DFT results

| Formula | Symmetry | Case | Method | Remark | Result |
|---|---|---|---|---|---|
| Hf2N (dihafnium nitride) | P-3m1 | (10-10) surface plane, film thickness 8.3 Å | DFT (PBEsol) | - | electron work function 3.59 eV |
| intermetallic CaCuSn(100) | P4/nmm | film thickness 4.4 Å | r²SCAN+D3(BJ)-ATM | doubtful | average DOS within approximately ±0.2 eV of the Fermi level 0.553 states/eV per atom |
| intermetallic Fe2Ni7 | P-31m | - | DFT (PBEsol) | - | magnetic moment 1.07 μB per atom |
| cobalt titanium silicide (CoTi2Si2) | P4/mbm | - | hybrid DFT (HSE06) | - | calculated electronic band gap 0.00 eV |
| calcium gallium oxide (Ca3Ga2O6) | I4/mmm | (101) surface plane, film thickness 11.1 Å | DFT (r2SCAN) | - | E_vac − E_VBM 5.38 eV |
| FrICl2 | R-3m | - | hybrid DFT (HSE06) | - | lattice constant a 6.587 Å; lattice parameter c 12.53 Å; mass per unit volume 4.453 g/cm³; average nearest-neighbour interatomic distance 2.836 Å; minimum distance between any two atoms 2.541 Å |
| wurtz-stannite Ag2CdGeS4 | - | substitutional tungsten on the silver site, 1 of 8 replaced | r²SCAN+rVV10 | doubtful: it includes the strain energy of another functional's geometry | ΔE_sub 3.07 eV |
| Y3GeTe2(100) | Immm | film thickness 8.4 Å | SOGGA | doubtful: it includes the strain energy of another functional's geometry | surface formation energy 1.13 J/m^2 |
| intermetallic La3ZnIn2(101) | P4/mmm | film thickness 10.8 Å | DFT (r2SCAN) | - | calculated electronic band gap 0.00 eV |
| intermetallic Au7Cu2(10-10) | P-62m | film thickness 13.3 Å | EAM (force field) | - | surface formation energy 1.34 J/m^2 |
| Ge2Bi2Se5 | P-3m1 | - | r²SCAN+rVV10 | - | me* 0.17 m_0 |
| intermetallic MoPd2(0001) | R-3m | film thickness 20.2 Å | DFT (PBEsol) | - | average DOS within approximately ±0.2 eV of the Fermi level 1.081 states/eV per atom |
| Mn2CuGe | P4/mmm | neutral Ge vacancy, 32-atom cell | r²SCAN+rVV10 | doubtful | total spin moment per cell 53.71 μB |
| Ga4Te2SeS | - | neutral gallium-site vacancy (site 6 of 8) in a sheet, 32-atom simulation cell | DFT (r2SCAN) | doubtful | total spin moment per cell 0.333 μB; maximum site-projected spin moment 0.081 μB |
| intermetallic YNiCuZn(11-20) | R3m | film thickness 6.2 Å | DFT (r2SCAN) | - | surface formation energy 1.46 J/m^2 |
| titanium molybdenum carbide (Ti2MoC3) | Pnma | (001) surface plane, film thickness 13.7 Å | PET-OMat-S (machine-learned potential) | - | surface formation energy 3.05 J/m^2 |